Computed values

Compound, Space group, System, Functional, DOS near EF (about ±0.4 eV) [states/eV per atom]
Hf1 N3 Zr2, Cm, "neutral nitrogen vacancy defect (site 1 of 6), 36-atom cell", GGA-PBEsol, 0.284